Within OFR2, Pt on the Al site in B2 IrAl (1 in every 16 substituted) is found to have an electronic density of states near the Fermi level (within about 0.4 eV) of 0.268 states/eV per atom. Ta4VNi (Amm2) was studied in DFT-PBEsol, where its atomic volume equals 15.7 Å³ per atom. Within DFT-PBEsol, the (100) facet of Pd2Zn5 (#127) (13.1 Å thick film) is found to have an electron work function of 4.46 eV. Within DFT-HSE06, the (10-10) facet of MgScGa (#189) (6.0 Å thick film) (remark: doubtful: it includes the strain energy of another functional's geometry) is found to have a specific surface energy of 1.49 J/m². A neutral vanadium-on-Au antisite in V5Au (#65) (Au-rich limit, 24-atom supercell) was studied in r2SCAN+D3(BJ)-ATM, where its formation energy E_f equals -0.03 eV. Hf on the Ta site (site 2 of 2) in TaNbP2 (#5) (1 in every 9 substituted) was studied in MACE-MPA-0 (machine-learned potential), where its energy of substitution equals -0.50 eV. Within DFT-r2SCAN, Fe on the In site in ε-In2S3 (1 in every 16 substituted) (remark: doubtful: two programs disagree under PBEsol) is found to have a total magnetic moment per cell of 5 μ_B and a largest atomic spin magnetic moment of 3.865 μ_B. Y2SiS (#141) was studied in DFT-PBEsol, where its formation energy equals -1.50 eV per atom. The (001) facet of Cu2InSn (#59) (14.3 Å thick film) was studied in DFT-HSE06 (remark: doubtful: it includes the strain energy of another functional's geometry), where its specific surface energy equals 0.83 J/m². The (10-10) facet of Ti2Ru3Ga (#164) (3.7 Å thick film) was studied in rev-vdW-DF2 (remark: doubtful), where its electronic density of states near the Fermi level (within about 0.2 eV) equals 1.186 states/eV per atom. Within DFT-PBEsol, Bi on the Se site (site 2 of 4) in a sheet of WMo2Se4Te2 (1 in every 12 substituted) is found to have a total magnetic moment per cell of 1 μ_B and a largest atomic spin magnetic moment of 0.197 μ_B. The (10-10) facet of YSc2Al6 (#191) (13.4 Å thick film) was studied in r2SCAN+SOC, where its electron work function equals 4.45 eV.